crystal  space group  theory  result
Sr2AgZn  P4/mmm  r²SCAN  Drude plasma energy ħΩ_p 5.04 eV; v_F,rms 5.86 ×10⁵ m/s; bulk resistivity × electron mean free path 12.7 ×10⁻¹⁶ Ω m²; min. plasma freq. 4.92 eV; maximum Drude plasma frequency 5.28 eV; ρ × λ (best axis) 12.5 ×10⁻¹⁶ Ω m²
tetragonal Sc3AgZn2  P4/mmm  r²SCAN  Drude plasma energy ħΩ_p 4.08 eV; v_F,rms 4.13 ×10⁵ m/s; bulk resistivity × electron mean free path 12.8 ×10⁻¹⁶ Ω m²; min. plasma freq. 3.82 eV; maximum Drude plasma frequency 4.21 eV; ρ × λ (best axis) 12.1 ×10⁻¹⁶ Ω m²
orthorhombic Hf4SiN2  Cmcm  r²SCAN  Drude plasma energy ħΩ_p 2.86 eV; v_F,rms 3.46 ×10⁵ m/s; bulk resistivity × electron mean free path 22.6 ×10⁻¹⁶ Ω m²; min. plasma freq. 2.06 eV; maximum Drude plasma frequency 3.57 eV; ρ × λ (best axis) 15.2 ×10⁻¹⁶ Ω m²
VNi9Sb2  P4/mmm  r²SCAN  Drude plasma energy ħΩ_p 2.19 eV; v_F,rms 2.08 ×10⁵ m/s; bulk resistivity × electron mean free path 24.5 ×10⁻¹⁶ Ω m²; min. plasma freq. 1.41 eV; maximum Drude plasma frequency 2.49 eV; ρ × λ (best axis) 19.4 ×10⁻¹⁶ Ω m²
rhombohedral La3Ni7Pd2  R-3m  r²SCAN  Drude plasma energy ħΩ_p 2.27 eV; v_F,rms 2.06 ×10⁵ m/s; bulk resistivity × electron mean free path 22.1 ×10⁻¹⁶ Ω m²; min. plasma freq. 1.90 eV; maximum Drude plasma frequency 2.43 eV; ρ × λ (best axis) 19.5 ×10⁻¹⁶ Ω m²
Ba8Rh2N  C2/m  r²SCAN+rVV10  Drude plasma energy ħΩ_p 1.33 eV; v_F,rms 2.17 ×10⁵ m/s; bulk resistivity × electron mean free path 64.4 ×10⁻¹⁶ Ω m²; min. plasma freq. 1.18 eV; maximum Drude plasma frequency 1.43 eV; ρ × λ (best axis) 56.4 ×10⁻¹⁶ Ω m²
Zr2TiInO  P4/mmm  r²SCAN  Drude plasma energy ħΩ_p 2.69 eV; v_F,rms 3.00 ×10⁵ m/s; bulk resistivity × electron mean free path 21.8 ×10⁻¹⁶ Ω m²; min. plasma freq. 2.06 eV; maximum Drude plasma frequency 2.96 eV; ρ × λ (best axis) 18.8 ×10⁻¹⁶ Ω m²
orthorhombic Cu2Au8Zn3  Cmmm  r²SCAN  Drude plasma energy ħΩ_p 6.99 eV; v_F,rms 11.2 ×10⁵ m/s; bulk resistivity × electron mean free path 11.7 ×10⁻¹⁶ Ω m²; min. plasma freq. 6.52 eV; maximum Drude plasma frequency 7.35 eV; ρ × λ (best axis) 10.6 ×10⁻¹⁶ Ω m²
tetragonal Y3HfIr4  P4/mmm  r²SCAN  Drude plasma energy ħΩ_p 3.86 eV; v_F,rms 5.36 ×10⁵ m/s; bulk resistivity × electron mean free path 20.7 ×10⁻¹⁶ Ω m²; min. plasma freq. 2.53 eV; maximum Drude plasma frequency 5.64 eV; ρ × λ (best axis) 11.0 ×10⁻¹⁶ Ω m²
tetragonal BaAuAlSn2  I4mm  r²SCAN  Drude plasma energy ħΩ_p 5.10 eV; v_F,rms 8.84 ×10⁵ m/s; bulk resistivity × electron mean free path 17.7 ×10⁻¹⁶ Ω m²; min. plasma freq. 3.71 eV; maximum Drude plasma frequency 5.67 eV; ρ × λ (best axis) 14.8 ×10⁻¹⁶ Ω m²
Co21Sn2B6  Fm-3m  r²SCAN  Drude plasma energy ħΩ_p 2.74 eV; v_F,rms 1.78 ×10⁵ m/s; bulk resistivity × electron mean free path 15.4 ×10⁻¹⁶ Ω m²; degree of spin polarization of the current 63 %
hexagonal Fe2Al5  P63/mmc  r²SCAN  Drude plasma energy ħΩ_p 0.45 eV; v_F,rms 1.41 ×10⁵ m/s; bulk resistivity × electron mean free path 377 ×10⁻¹⁶ Ω m²; min. plasma freq. 0.44 eV; maximum Drude plasma frequency 0.46 eV; ρ × λ (best axis) 377 ×10⁻¹⁶ Ω m²
monoclinic La3NiPt  C2/m  r²SCAN  Drude plasma energy ħΩ_p 2.62 eV; v_F,rms 2.85 ×10⁵ m/s; bulk resistivity × electron mean free path 22.0 ×10⁻¹⁶ Ω m²; min. plasma freq. 2.23 eV; maximum Drude plasma frequency 3.05 eV; ρ × λ (best axis) 16.5 ×10⁻¹⁶ Ω m²
orthorhombic SrPd2In5  Immm  r²SCAN  Drude plasma energy ħΩ_p 4.81 eV; v_F,rms 8.58 ×10⁵ m/s; bulk resistivity × electron mean free path 19.3 ×10⁻¹⁶ Ω m²; min. plasma freq. 4.23 eV; maximum Drude plasma frequency 5.31 eV; ρ × λ (best axis) 16.2 ×10⁻¹⁶ Ω m²
monoclinic Mg4IrBi  C2/c  r²SCAN  Drude plasma energy ħΩ_p 2.46 eV; v_F,rms 3.84 ×10⁵ m/s; bulk resistivity × electron mean free path 33.5 ×10⁻¹⁶ Ω m²; min. plasma freq. 1.94 eV; maximum Drude plasma frequency 2.87 eV; ρ × λ (best axis) 26.0 ×10⁻¹⁶ Ω m²
monoclinic V2Rh3Pt3  Pm  r²SCAN  Drude plasma energy ħΩ_p 3.54 eV; v_F,rms 2.81 ×10⁵ m/s; bulk resistivity × electron mean free path 12.1 ×10⁻¹⁶ Ω m²; min. plasma freq. 3.28 eV; maximum Drude plasma frequency 3.72 eV; ρ × λ (best axis) 11.7 ×10⁻¹⁶ Ω m²